DFT results

1. hexagonal BN, Al_B–B_N, at the measured lattice, charge +3, spin 1/2, about Cs symmetry, nucleus: B with 2 N at 1.40 to 1.43 Å, 3.01 Å from the atom with the most spin, mean of 2 alike: r²SCAN on HSE06 geometries (remark: in a test radical the isotropic part was over 25% off the all-electron value) isotropic ¹¹B hyperfine coupling constant -4.39 MHz, b(¹¹B) (A∥ = a + 2b) 2.77 MHz